intermetallic HfTiCu in No. 107; PET-OMat-S (machine-learned potential); elastic stiffness coefficient c44 71.22 GPa; Poisson's ratio (Hill) 0.304; polycrystalline longitudinal elastic wave velocity v_l 4.432 km/s; isotropic aggregate V_S 2.352 km/s; Debye temperature from elastic wave velocities 303.9 K
HgZnTe2 in I-42d; PET-OMat-S (machine-learned potential); elastic stiffness coefficient c44 24.30 GPa; Poisson's ratio (Hill) 0.297; polycrystalline longitudinal elastic wave velocity v_l 3.027 km/s; isotropic aggregate V_S 1.627 km/s; Debye temperature from elastic wave velocities 168.7 K